Crystal, Symmetry, Case, Theory, Remark, Minimum optical phonon frequency ω_min at the Γ point (imaginary modes negative) [cm^-1]
trigonal tantalum tungsten molybdenum phosphide (TaWMo2P4), P3m1, -, PET-MAD-S 1.6 (machine-learned potential), doubtful: it relaxed to a cell whose proportions differ from the given one's by over 8%, -59.03
rhombohedral Ga2SeS, R3m, -, PET-OMAD-S+D3(BJ) (machine-learned potential), -, 56.73
monoclinic PbGeSi2O8, Pm, -, PET-OMAD-S+D3(BJ) (machine-learned potential), -, 120.8
cubic magnesium iridium germanide (MgIr2Ge), Fm-3m, -, vdW-DF-cx, -, 141.0
trigonal Cd6S2Se3Te, P3m1, -, Stillinger-Weber (force field), -, 34.01
tetragonal AlTlSSe, P4/mmm, -, PET-OMat-S (machine-learned potential), -, -196.5
trigonal scandium gallium aluminum nitride (Sc2GaAl3N6), P3m1, -, PET-OMAD-S+D3(BJ) (machine-learned potential), -, 106.3
HgTe, P3221, -2% biaxial strain in the (0001) plane, PET-OMat-S+D3(BJ) (machine-learned potential), -, 29.85